Ti2As3S (space group P4mm) / DFT-PBEsol / lowest zone-centre optic mode frequency (negative when imaginary) 104.8 cm^-1 / phonon resistivity ρ_ph perpendicular to c at T = 300 K 31.54 uOhm cm / 300 K lattice-scattering resistivity along c 364.0 uOhm cm / electron-phonon coupling strength λ 0.451 / electronic mean free path ℓ at 300 K 5.173 nm
IrIn6 (space group P4/mmm), at 2 GPa / DFT-r2SCAN / lowest zone-centre optic mode frequency (negative when imaginary) 23.88 cm^-1
Fe2Co3Pt (space group P4mm) / DFT-r2SCAN / lowest zone-centre optic mode frequency (negative when imaginary) 90.60 cm^-1
scheelite-type lutetium orthovanadate (space group I41/a), (110) biaxial strain, ε = -2.4% / DFT-PBEsol / lowest zone-centre optic mode frequency (negative when imaginary) 112.0 cm^-1 / orientationally averaged electronic relative permittivity ε_r,∞ 5.503 / static refractive index n(0) averaged over directions 2.346
HfVSi2O7 (space group C2), at 3 GPa / PET-OMat-S (machine-learned potential) / lowest zone-centre optic mode frequency (negative when imaginary) 131.3 cm^-1
Ba2PdPtH8 (space group C2/m) / PET-MAD-S 1.6 (machine-learned potential) / lowest zone-centre optic mode frequency (negative when imaginary) 52.27 cm^-1
CdSn4O5 (space group I-4m2) / DFT-PBEsol / lowest zone-centre optic mode frequency (negative when imaginary) -94.40 cm^-1
W2TiMoTe8 (space group Pmm2) / rVV10 / lowest zone-centre optic mode frequency (negative when imaginary) 21.19 cm^-1
Ca3YLu2Ni6 (space group Cmmm) / DFT-r2SCAN / lowest zone-centre optic mode frequency (negative when imaginary) 61.86 cm^-1
SnCSi (space group Imm2), (001) biaxial strain, ε = -1.2% / CHGNet 0.3.0 (machine-learned potential) / lowest zone-centre optic mode frequency (negative when imaginary) 69.11 cm^-1
YTiAl4 (space group F-43m) / DFT-HSE06 / lowest zone-centre optic mode frequency (negative when imaginary) 156.1 cm^-1
Cs2Sr2PAs (space group P4mm) / PET-OMAD-S (machine-learned potential) / lowest zone-centre optic mode frequency (negative when imaginary) 30.02 cm^-1 / direction-averaged lattice contribution to the thermal conductivity at 300 K 0.879 W/mK / lattice thermal conductivity perpendicular to the c axis at 300 K 1.046 W/mK / c-axis component of the lattice thermal conductivity tensor at 300 K 0.546 W/mK / average lattice thermal conductivity of the isotopically pure crystal at 300 K 0.880 W/mK
LuLaO2 (space group R-3m) / SevenNet-l3i5 (machine-learned potential) / lowest zone-centre optic mode frequency (negative when imaginary) 54.69 cm^-1
YSi2 (space group P6/mmm), +1.2% uniaxial strain along [1-100] / HISS / lowest zone-centre optic mode frequency (negative when imaginary) 101.0 cm^-1
PtAu2Zn3 (space group P4/mmm) / DFT-r2SCAN / lowest zone-centre optic mode frequency (negative when imaginary) 45.46 cm^-1
LaCuAl2Ga (space group I4mm), (001) biaxial strain, ε = -1.5% / MACE-MPA-0 (machine-learned potential) / lowest zone-centre optic mode frequency (negative when imaginary) 104.4 cm^-1
Cs2MoF5 (space group P4/mmm), (001) biaxial strain, ε = +0.75% / DFT-r2SCAN (remark: not the ground state) / lowest zone-centre optic mode frequency (negative when imaginary) 44.30 cm^-1
AgHg2BSe2S2 (space group Pmn21) / DFT-PBEsol / lowest zone-centre optic mode frequency (negative when imaginary) 13.93 cm^-1
orthorhombic CsPbBr3 (space group Pnma), -1.6% uniaxial strain along [010] / DFT-r2SCAN / lowest zone-centre optic mode frequency (negative when imaginary) 19.13 cm^-1 / orientationally averaged electronic relative permittivity ε_r,∞ 3.641 / static refractive index n(0) averaged over directions 1.908
CaBeGe (space group F-43m) / DFT-PBEsol / lowest zone-centre optic mode frequency (negative when imaginary) 265.9 cm^-1 / orientationally averaged electronic relative permittivity ε_r,∞ 13.70 / static refractive index n(0) averaged over directions 3.701 / Δn (n_e − n_o) 0.000
LiRuF6 (space group R-3) / PET-OMat-S (machine-learned potential) / lowest zone-centre optic mode frequency (negative when imaginary) 65.67 cm^-1
Ca2AuP (space group Fm-3m) / SOGGA11 / lowest zone-centre optic mode frequency (negative when imaginary) 71.63 cm^-1
Ba2RuRhGe2 (space group P-4m2) / vdW-DF-C09 / lowest zone-centre optic mode frequency (negative when imaginary) 79.45 cm^-1
Ti2Rh2AsP (space group P-4m2), in the Zr2Rh2AsP lattice / DFT-r2SCAN / lowest zone-centre optic mode frequency (negative when imaginary) 119.1 cm^-1